First-principles data

According to HSE06 ΔSCF on r2SCAN geometries, an O atom (neighbours Ga at 1.86 Å (which has 4 O), Zn at 2.07 Å (5 O), Zn at 2.09 Å (4 O), In at 2.25 Å (5 O)) in amorphous In-Ga-Zn oxide (In:Ga:Zn = 1:1:4) (defect-free, quenched sample 5) (remark: not checked against measurements; a learned potential made the glass) has an oxygen 1s core-level binding energy minus its mean value in the film without defects of -0.06 eV.
At the r2SCAN ΔSCF on HSE06 geometries level, an O atom (bonded to 1 O at 1.42 Å and 2 In at 2.20 to 2.22 Å; 3.6 Å from the defect's centre; 3.1 Å into the amorphous In2O3 from the interface) at an In vacancy with added 3 H (charge +6; 3.0 Å into the amorphous In2O3 from the interface) in a stack of amorphous In2O3 with an amorphous HfO2 overlayer (remark: atoms' shifts narrowly missed their lab check; one small model of the interface; includes a wider rearrangement of the stack; an unsure alignment) shows a ΔBE(O 1s) vs. the interior mean of defect-free amorphous In2O3 of 2.80 eV.
At the PBEsol ΔSCF on HSE06 geometries level, an O atom (bonded to 2 Al at 1.68 to 1.74 Å with an angle of 125°; 2.1 Å from the defect's centre; 1.7 Å into the amorphous Al2O3 from the interface) at an O vacancy (charge +2; 0.5 Å into the amorphous Al2O3 from the interface) in a stack of amorphous SiO2 with an amorphous Al2O3 overlayer (remark: atoms' shifts narrowly missed their lab check; one small model of the interface; includes a wider rearrangement of the stack) shows an O 1s core-level shift (CLS) referenced to the same atom in the defect-free cell of -1.45 eV, an initial-state part of the defect-induced O 1s BE shift (same atom, with vs. without the defect) of -1.23 eV and a final-state (screening) contribution to the O 1s binding energy shift relative to the same atom in the defect-free structure of -0.22 eV.
According to r2SCAN ΔSCF, an O atom (neighbours Ga at 2.11 Å (which has 6 O), In at 2.12 Å (5 O), In at 2.18 Å (5 O), In at 2.31 Å (4 O); 3.44 Å from the defect) at an O vacancy holding one H (charge -1; as H on metal; the missing O was bonded to 2 In and 1 Ga; nearest metals In at 1.6 Å, Ga at 1.8 Å, In at 2.2 Å, In at 3.5 Å and In at 3.5 Å) in amorphous indium gallium oxide with an atomic In:Ga ratio of 2:1 (remark: not checked against measurements; a learned potential made the glass; it may ionize in a larger cell; metals trap two of the electrons, and in HSE06 such forms are almost never as stable as charge +1; without the cell's charged background, about 0.2 eV higher per unit of positive charge) has an oxygen 1s core-level binding energy minus its mean value in the film without defects of -0.27 eV.
According to r2SCAN ΔSCF, an O atom (neighbours Zn at 1.99 Å (which has 4 O), Zn at 2.00 Å (4 O), Zn at 2.06 Å (4 O), In at 2.20 Å (4 O); 2.74 Å from the defect) at an O vacancy (charge +2; the missing O was bonded to 1 In and 3 Zn; nearest metals Zn at 2.3 Å, Zn at 2.3 Å, Zn at 2.5 Å, In at 2.5 Å and Zn at 3.1 Å) in amorphous indium zinc oxide with an atomic In:Zn ratio of 1:3 (remark: not checked against measurements; a learned potential made the glass; includes a lasting rearrangement of the glass; without the cell's charged background, about 0.2 eV higher per unit of positive charge) has an oxygen 1s core-level binding energy minus its mean value in the film without defects of 0.36 eV.
At the HSE06 ΔSCF on r2SCAN geometries level, an O atom (neighbours Ga at 1.86 Å (which has 4 O), Ga at 1.88 Å (4 O), Zn at 2.04 Å (4 O); 3.5 Å from the defect) at an O vacancy (charge 0; the missing O was bonded to 2 Ga and 1 Zn; nearest metals Ga at 1.2 Å, Ga at 1.7 Å, Zn at 2.7 Å, Ga at 3.1 Å and Zn at 3.3 Å) in amorphous gallium zinc oxide with an atomic Ga:Zn ratio of 1:1 (remark: not checked against measurements; a learned potential made the glass) shows an oxygen 1s core-level binding energy minus its mean value in the film without defects of 0.28 eV.
According to PBEsol ΔSCF on r2SCAN geometries, the La_Hf-Si_Hf complex in hafnium silicate (space group I4_1/amd) (charge -1, atom: O with 2 Si at 1.66 to 1.77 Å and 1 La at 2.50 Å, 1.8 Å from the defect) (remark: such values missed their lab check) has an O 1s core-level binding energy shift from the defect-free crystal of 0.33 eV.
According to r2SCAN ΔSCF on HSE06 geometries, an O atom (bonded to 2 Si at 1.59 to 1.70 Å with an angle of 134°; 1.8 Å from the defect's centre; 2.1 Å into the amorphous SiO2 from the interface at the C face (000-1) of 4H-SiC) at an O vacancy (charge +2; 1.5 Å into the amorphous SiO2 from the interface at the C face (000-1) of 4H-SiC) in a stack of nitrided SiO2 film on the polar 4H-SiC surfaces (remark: atoms' shifts narrowly missed their lab check; one small model of the interface; a final state kept from drawing electrons into an empty level) has an O 1s core-level shift (CLS) referenced to the same atom in the defect-free cell of 2.09 eV.
At the LAK ΔSCF on r2SCAN geometries level, an O atom (bonded to 2 Hf at 1.92 to 2.01 Å with an angle of 130°; 2.6 Å from the defect's centre; 4.2 Å into the amorphous HfO2 from the electrode's outer plane) at F on O's site (2.0 Å into the amorphous HfO2 from the electrode's outer plane) in a stack of amorphous HfO2 sandwiched between TiN(001) electrodes (remark: atoms' shifts narrowly missed their lab check; one small model of the interface; the stack has a lower, rebuilt form; the shift's zero is unsure by a few tenths of an eV) shows an O 1s binding energy shift with respect to the average in defect-free amorphous HfO2 at 3–5.5 Å from the metal of -0.42 eV.
At the HSE06 ΔSCF on r2SCAN+rVV10 geometries level, an O atom (bonded to H and C; donating an H bond to F) of intact adsorbed HCOOH on fluorinated w-ZnO(10-10), 11.9 F nm⁻² (surface coverage 0.75 nm⁻²) (remark: not checked against measurements; the surface is metastable, as it has a lower form; at best metastable, as a reacted form is lower) shows an O 1s binding energy shift relative to O bonded to H and C in gas-phase HCOOH of -0.19 eV.
At the HSE06 ΔSCF on r2SCAN geometries level, an O atom (of a hydroxyl; neighbours Ga at 1.91 Å (which has 4 O), Zn at 2.00 Å (4 O), In at 2.47 Å (7 O); H at 0.981 Å; 0.98 Å from the defect) at interstitial H (charge -1; as a hydroxyl; nearest metals Ga at 2.2 Å, Zn at 2.3 Å, In at 2.4 Å, In at 3.0 Å and In at 3.0 Å) in amorphous In-Ga-Zn oxide (In:Ga:Zn = 2:1:1) (remark: a learned potential made the glass; it may ionize in a larger cell; metals trap two of the electrons, and in HSE06 such forms are almost never as stable as charge +1; without the cell's charged background, about 0.2 eV higher per unit of positive charge) shows an oxygen 1s core-level binding energy minus its mean value in the film without defects of 1.25 eV.
According to LAK ΔSCF on r2SCAN geometries, an O atom (neighbours Zn at 1.93 Å (which has 4 O), In at 2.10 Å (5 O), In at 2.16 Å (5 O); 2.26 Å from the defect) at an O vacancy holding one H (charge +1; as H on metal; the missing O was bonded to 2 In and 1 Ga; nearest metals Ga at 1.9 Å, In at 1.9 Å, In at 2.5 Å, Ga at 2.9 Å and Zn at 3.0 Å) in amorphous In-Ga-Zn oxide (In:Ga:Zn = 2:3:1) (remark: not checked against measurements; a learned potential made the glass; without the cell's charged background, about 0.2 eV higher per unit of positive charge) has an oxygen 1s core-level binding energy minus its mean value in the film without defects of 0.25 eV.
According to PBEsol ΔSCF on r2SCAN geometries, an Au_Zr center in monoclinic zirconium dioxide (space group P2_1/c) (charge +1, atom: O with 3 Zr at 2.07 to 2.14 Å, 2.9 Å from the defect) (remark: such values missed their lab check) has an O 1s binding energy shift with respect to the corresponding site in the pristine bulk of -0.46 eV and a ΔE_B(O 1s) relative to the perfect-crystal O site average of -0.23 eV.
At the HSE06 ΔSCF on r2SCAN geometries level, an O atom (neighbours Ga at 1.81 Å (which has 4 O), In at 2.07 Å (6 O), In at 2.17 Å (5 O)) in amorphous indium gallium oxide with an atomic In:Ga ratio of 1:1 (quenched, defect-free, sample ID 5) (remark: not checked against measurements; a learned potential made the glass) shows an oxygen 1s core-level binding energy minus its mean value in the film without defects of -0.28 eV.
At the r2SCAN ΔSCF on HSE06+D3(BJ) geometries level, an O atom (bonded to 1 H at 0.97 Å and 2 Hf at 2.11 to 2.16 Å; bonded to the added H; 0.8 Å into the amorphous HfO2 from the interface) at a Se vacancy with added 2 H (charge +2; 1.3 Å into the monolayer WSe2 from the interface) in a stack of a-HfO2/1L-WSe2 heterostructure (remark: atoms' shifts narrowly missed their lab check; one small model of the interface) shows an O 1s core-level shift (CLS) referenced to the same atom in the defect-free cell of 2.52 eV.
At the PBEsol ΔSCF on r2SCAN+rVV10 geometries level, a surface O atom (bonded to 3 La, and to Mo of the adsorbate; 0.3 Å below the adsorbate-free surface's top heavy atom) beside intact adsorbed MoF6 on hydroxyl-covered hexagonal La2O3(0001) bearing 10.0 OH groups per square nanometer (surface coverage 0.83 nm⁻²) (remark: its lab check passed, but had no case like this; one of several forms of this termination; the surface is metastable, as it has a lower form; the substrate's O line converged slowly; a bond of the surface opens; a little less sure, as it converged slowly) shows an O 1s binding energy shift relative to the substrate peak of 2.90 eV.